With r2SCAN, we obtain for an O atom (bonded to 2 In and 1 Zn at 1.87 to 2.16 Å) in amorphous InGaZnO4 of low density (5.24 g/cm³) (defect-free, quenched sample 7) (remark: such values missed their lab check; a learned potential made the glass) a ¹⁷O quadrupolar coupling constant C_Q of 4.52 MHz and an asymmetry η_Q of the quadrupole coupling tensor of 0.62.